Simulation summary

Crystal, Space group, Case, Method, Remark, Result
monoclinic HfZrTa₂O₈, Pm, "neutral V_O (next to 1 Hf, 1 Ta and 2 Zr), 24 atoms per supercell", GGA-PBEsol, -, electronic DOS in a window of about ±0.4 eV centered on the Fermi energy 0.360 states/eV per atom
orthorhombic HfTiSiGe, Pmmm, "Ga_Ge, dopant: Ga, 25%", GGA-PBEsol, -, unit-cell edge length a 3.778 Å; unit-cell parameter b 3.812 Å; lattice parameter c 4.514 Å; average of the 12 shortest interatomic distances from the doping site 2.826 Å; relative change in mean atomic volume -0.270 %
HfWC, -, "(11-20) film, about 8 Å thick, with Nb for the outermost Hf", rev-vdW-DF2, -, electron work function 3.95 eV
Sn2GeSi5, R3m, "P substituting for Si (site 5 of 5), 1 in 20", GGA-PBE, doubtful, net spin magnetic moment per cell 0.282 Bohr magnetons; maximum local spin moment 0.014 Bohr magnetons
tetragonal CuO, P4₂/mmc, "(101) facet, t_film = 10.1 Å", optB86b-vdW, -, electronic DOS in a window of about ±0.2 eV centered on the Fermi energy 0.600 states/eV per atom
CdHg2Te3, Imm2, "(010) surface, 6.9 Å film", GGA-PBEsol, -, E_vac − E_CBM 4.09 eV
rhombohedral NbW₄, R3̄m, "(0001) facet, t_film = 13.9 Å", PW91, doubtful: it includes the strain energy of another functional's geometry, specific surface energy 3.32 J m-2
TiVSi4, C2, -, r2SCAN meta-GGA, -, electronic DOS in a window of about ±0.4 eV centered on the Fermi energy 0.422 states/eV per atom